{"compound": "MgZr3", "space_group": "P4/mmm, No. 123", "system": "neutral v(Zr) defect (next to 12 Zr), 36-atom cell", "method": "r²SCAN", "N(E) within ~0.4 eV of EF [states/eV per atom]": 0.995}
{"compound": "BaMg6Ag2", "space_group": "P4/mmm, No. 123", "system": "neutral v(Ag) defect, 36-atom cell", "method": "mBEEF", "N(E) within ~0.4 eV of EF [states/eV per atom]": 0.494}
{"compound": "Y6Ta12ON23", "space_group": "Cm, No. 8", "method": "r²SCAN+rVV10+SOC", "N(E) within ~0.4 eV of EF [states/eV per atom]": 0.170}
{"compound": "Mg9GaSn2", "space_group": "P4/mmm, No. 123", "system": "Zn(Sn) defect, 1 in 8", "method": "r²SCAN", "N(E) within ~0.4 eV of EF [states/eV per atom]": 0.358}
{"compound": "SrNiAl2", "space_group": "R3m, No. 160", "system": "Ag(Ni) defect, 25% Ag", "method": "GGA-PBEsol", "N(E) within ~0.4 eV of EF [states/eV per atom]": 0.560}
{"compound": "Sr3ScTi2O9", "space_group": "P-3m1, No. 164", "system": "F(O) defect (next to 2 Ti), 1 in 18", "method": "r²SCAN", "N(E) within ~0.4 eV of EF [states/eV per atom]": 0.286}
{"compound": "BaAg2BSe4", "space_group": "I-42m, No. 121", "system": "C(B) defect, 1 in 4", "method": "v2-sregTM", "N(E) within ~0.4 eV of EF [states/eV per atom]": 0.317}
{"compound": "TiNbMoAl5", "space_group": "P4/mmm, No. 123", "system": "neutral Al(Mo) defect, 32-atom cell", "method": "DFT-LDA", "N(E) within ~0.4 eV of EF [states/eV per atom]": 0.537}
{"compound": "Ti2InN", "space_group": "P63/mmc", "system": "Sb substituting for Ti, 1 in 16", "method": "DFT-LDA", "N(E) within ~0.4 eV of EF [states/eV per atom]": 0.565}
{"compound": "half-Heusler MgNiSb", "system": "Cd(Mg) defect, 25% Cd", "method": "LDA+SOC", "N(E) within ~0.4 eV of EF [states/eV per atom]": 0.498}
{"compound": "NiSnSb", "space_group": "R-3m, No. 166", "system": "In(Sn) defect, 25% In", "method": "HISS", "N(E) within ~0.4 eV of EF [states/eV per atom]": 0.336}
{"compound": "CaIrAlGa5", "space_group": "P4mm, No. 99", "method": "GGA-PBEsol", "N(E) within ~0.4 eV of EF [states/eV per atom]": 0.344, "energy relative to the composition-weighted average of CaIrGa6 and CaIrAl6 in their P4/mmm forms [meV/atom]": 49.24}